DFT results

crystal  system  theory  r_Ta–F (bond cleaved in the reaction) [Å]  Ta-F Mayer bond order (bond broken by the reaction)  r_H–O (bond cleaved in the reaction) [Å]  H-O Mayer bond order (bond broken by the reaction)  r_Ta–O (bond formed during the reaction) [Å]  Mayer bond index of the Ta-O bond that the reaction creates
pre-reactive complex for the protonolysis reaction Ta(OH)3F2 + H2O → Ta(OH)4F + HF in the gas phase  S = 0  ωB97X-D3(BJ)  1.93  0.91  0.97  0.96  2.34  0.32